Calculated properties

We ran HSE on a near-interface N dangling bond back-bonded to two Si for Si₃N₄ on polar GaN faces (a-Si₃N₄/GaN(000-1) N-face, interface 2, 3.4 Å into the a-Si₃N₄) (remark: one site in one model; this method missed its lab check) and found that its vertical transition level relative to the valence band maximum of GaN, q = 0 → -1 is 2.63 eV, its Franck-Condon shift in the final state of the 0 → -1 charge transition is 0.92 eV, its vertical transition level relative to the valence band maximum of GaN, q = -1 → 0 is 0.92 eV, its Franck-Condon shift in the final state of the -1 → 0 charge transition is 0.79 eV and its offset ΔQ of the potential energy minima in the configuration coordinate diagram, 0/-1 is 1.5 amu^½ Å. When Al(CH₃CH(CH₂)CH₃)2F* → Al(CH₃CH(CH₂)CH₃)F* + CH₃CH(CH₂)CH₃* on the Al/Ni-terminated NiAl(110) surface is calculated with rev-vdW-DF2, the Al-C bond length in the transition state (breaking bond) is 2.75 Å, the rigid-slab imaginary frequency at the first-order saddle point, given as a positive number is 52 cm-1, the Q_ads^TS (Bader, net) is -0.32 e and the zero-point energy correction to the forward activation energy is 0.02 eV. When the reaction RuO4 → RuO4* (between the inhibitors) at a full inhibitor layer of benzotriazole (bound by benzotriazole → C6H4N3* + ½ H2; 4.7 per nm²) on clean Cu(111) (at a gas pressure of 10 Pa, in a 1.48 nm² simulation cell) is calculated with transition-state theory on r2SCAN+rVV10 (remark: not checked against measurements; from a constrained structure, not a true saddle; the adsorbed precursor is ionized, so this holds only at about one per cell; the inhibitors move aside, over an unknown barrier; the top may be a constrained point on the way into the layer; with estimated vibrations), the common logarithm of the net per-site reaction rate in s⁻¹ at 150 °C, competition from other reactions ignored is -8.2, the common logarithm of the net per-site reaction rate in s⁻¹ at 250 °C, competition from other reactions ignored is -6.5 and the common logarithm of the net per-site reaction rate in s⁻¹ at 350 °C, competition from other reactions ignored is -5.3. When an In atom (bonded to 4 O and 1 H; to 6 O without the defect; 1.98 Å from the defect) at an O vacancy holding one H (charge -1; as H on metal; the missing O was bonded to 2 In, 1 Ga and 1 Zn; nearest metals Zn at 1.8 Å, In at 1.8 Å, Ga at 1.9 Å, In at 2.7 Å and Ga at 3.3 Å) in a-InGaZnO₄ (cooling rate 270 K/ps) is calculated with LAK on r2SCAN geometries (remark: such values missed their lab check, which had only other elements; a learned potential made the glass; it may ionize in a larger cell; metals trap two of the electrons, and in HSE06 such forms are almost never as stable as charge +1; includes a lasting rearrangement of the glass), the ¹¹⁵In quadrupolar coupling constant C_Q is 142 MHz. When H_i in a-In-Ga-Zn-O (In:Ga:Zn = 1:2:1) (N = 171 atoms, sample 7, E_F − E_CBM = 0, with respect to ½H₂) is calculated with HSE06 (relaxed in HSE06) (remark: a learned potential made the glass; not checked against measurements), the formation energy at the most stable site in charge state +1 is -0.67 eV and the formation energy at the most stable site in charge state -1 (hydride only at charge -1) is 0.33 eV. We ran r2SCAN+rVV10//rev-vdW-DF2 on AlHCp adsorbed on Al-terminated RuAl(100) (remark: the same calculation in rev-vdW-DF2 missed its lab check) and found that its formation energy relative to Al(s), CH₄(g) and H₂(g) is 5.74 eV. We ran rev-vdW-DF2 on r2SCAN+rVV10 geometries on one N2 molecule in densified amorphous SiO2 (remark: not checked against measurements; the glass is a bond-switching model) and found that its E_sol (most stable site, vs. free gas, < 0 if bound, median of 5 cells) is 0.06 eV. When one Sn atom on free-standing graphene with a four-atom hole (one C and its three neighbours) whose 6 rim atoms each carry one H is calculated with HSE06+rVV10 on r2SCAN+rVV10 geometries (remark: not checked against measurements), the penetration barrier through the sheet from the landing site is 1.53 eV. We ran GGA-PBEsol on B on the Ga site (B(Ga)) in GaSb (zero net charge) and found that its B–Sb distance to the 4 nearest Sb neighbors is 2.36 Å. When SiGe (F-43m) with Sn on 0.926% of the Si sites (2.2×10²⁰ cm⁻³) (ordered alloy, periodic array of neutral dopants, at the undoped r2SCAN lattice, no spin-orbit coupling) is calculated with TASK on r2SCAN geometries (remark: not checked against measurements), the L-valley offset from the conduction band edge in the undoped material is 0.541 eV and the change in L-valley energy upon doping, measured from the conduction band edge is -0.006 eV. When gaseous BCl2(OiPr) (name: dichloro(isopropoxy)borane) is calculated with ωB97M-V without VV10//ωB97X-D3(BJ), the dipole moment is 2.77 D. When InP(110) slab, initially bare, with H surface coverage of 16.3 atoms per square nanometre (1.47 nm² supercell) is calculated with HSE06//r2SCAN+rVV10 (remark: a rebuilt layer, which a real surface needn't reach; r2SCAN+rVV10 missed its lab check on level shifts), the modification-induced vacuum level shift, measured against the potential deep inside the slab is -1.16 eV. We ran r2SCAN-D4/SMD//B3LYP-D4 with 12 explicit outer waters on the reaction [TiF₂(OH)₂(H₂O)₂] + HF ⇌ [TiF₃(OH)(H₂O)₂] + H₂O in aqueous solution (remark: not checked against measurements, and ωB97M-V/SMD's mean absolute error on binding constants is 1.8 log units) and found that its log K_eq at 25 °C is 3.0. When atomic Cl on Cl-precovered Mo(321) (7.2 Cl/nm²) (supercell area of 1.11 nm²) is calculated with rev-vdW-DF2, the net atoms-in-molecules (AIM) charge of the adsorbate is -0.54 e, the work function shift upon adsorption is 0.16 eV and the highest harmonic vibrational frequency of the adsorbate is 267 cm-1. When Cr on the Hf site (Cr(Hf)) in monoclinic HfO₂ (space group P2₁/c, #14) (net spin moment: 2 μB for charge +2, 1 μB for charge +1) is calculated with DD-r2SCAN + one-dimensional multiphonon theory with HSE06 coupling (remark: the same atoms are lower as another defect; the host also self-traps holes; from an extrapolated curve; such values missed their lab check badly, and real capture can be far faster), the direct non-radiative multiphonon capture cross-section for holes at 300 K, defect initially in charge state +1 is 4.6e-18 cm². We ran r2SCAN on r2SCAN+rVV10 geometries on a freestanding Hf₀.₅Zr₀.₅O₂ membrane with (-101) faces and 8 cation layers, derived from the monoclinic P21/c polymorph (Hf planes alternating with Zr planes, HCl coverage: 1 per 35 Å² cell on each face) (remark: not checked against measurements; sensitive to the arrangement of H) and found that its abs(E_vac(top face) − E_vac(bottom face)) is 0.00 eV. When Pt on the Ti site (Pt(Ti)) in anatase TiO₂ is calculated with HSE (remark: a charge may not be stable), the ZPL energy for electron capture by the +1 charge state is 2.55 eV, the reorganization energy for electron capture by the q = +1 defect is 0.66 eV, the mean phonon energy ħω for electron capture at q = +1 is 86 meV, the lower bound to the Huang-Rhys S factor for electron capture at a centre in charge state +1 is 7.7, the classical barrier for nonradiative electron capture in the +1 charge state is 1.36 eV and the emission peak energy for radiative electron capture in charge state +1 is 1.89 eV. When the gas-phase dissociative ionization e⁻ + AlMe(NH2)2 → AlMe(NH2) + NH2⁺ + 2 e⁻ is calculated with PBE0-D3(BJ)//ωB97X-D3(BJ) (remark: not checked against measurements), the thermodynamic threshold energy at 0 K is 15.49 eV. We ran DD-PBE0 on r2SCAN+rVV10 geometries on the layered Ruddlesden-Popper perovskite Sr₃Zr₂O₇ ((001) film at +2% biaxial strain, space group Cmc21) (remark: not checked against measurements) and found that its theoretical E_gap is 5.69 eV. We ran ωB97X-D3(BJ) on the TaBr₅ + CH₃OH → Ta(CH₃O)Br₄ + HBr protolysis transition state in the gas phase (S = 0 pathway) and found that its H···Br separation in the nascent bond is 1.55 Å and its Mayer bond order of the incipient H···Br bond is 0.71. We ran PBE0-D3(BJ)//ωB97X-D3(BJ) on the gas-phase dissociative ionization e⁻ + InMe2(nPr) → InMe2 + nPr⁺ (rearranged) + 2 e⁻ (remark: not checked against measurements) and found that its thermodynamic threshold energy at 0 K is 9.60 eV. When gaseous BCl2OCHO is calculated with ωB97X-D3(BJ), the dipole moment is 2.14 D. When an O atom (of a hydroxyl; neighbours Ga at 2.01 Å (which has 4 O), Zn at 2.07 Å (4 O), In at 2.27 Å (5 O); H at 1.013 Å; 1.01 Å from the defect) at interstitial H (charge +1; as a hydroxyl; nearest metals Ga at 2.4 Å, In at 2.6 Å, In at 2.6 Å, Zn at 2.7 Å and Zn at 2.9 Å) in amorphous In-Ga-Zn oxide (In:Ga:Zn = 1:3:6) (1 eV broadening, energy scale calibrated to ZnO's measured peak) is calculated with r2SCAN with half a core hole (remark: not checked against measurements; a learned potential made the glass), the absolute height of the 1st of 2 peaks in the oxygen K-edge absorption spectrum is 0.84 Mb and the σ_abs at O K-edge peak 2 of 2 is 1.24 Mb. When a pair made of F on the N site and Mg on the Ga site (F(N)–Mg(Ga)) in GaN (charge +1, atom: F with 1 Mg at 2.05 Å and 3 Ga at 2.19 to 2.28 Å, part of the defect) is calculated with PBEsol ΔSCF on r2SCAN geometries (remark: such values missed their lab check, which had only other elements), the ΔE_B(F 1s) relative to F_N (q = +2) is -0.12 eV.